First-principles data

Formula; Theory; Remark; Result
cyclo[CCH₂CH₂CHCHCH₂CH₂CH]* on Rh(211); RPBE//rev-vdW-DF2; the same calculation in rev-vdW-DF2 missed its lab check; formation energy (against CH4(g) and H2(g)) 8.79 eV
B_ad on Ru(101̄5); r2SCAN+rVV10//rev-vdW-DF2; the same calculation in rev-vdW-DF2 missed its lab check; formation energy (against BH3(g) and H2(g)) -2.04 eV